## Sc₅Si₃ (#193)
r2SCAN results
net spin moment: 0.00 μB per atom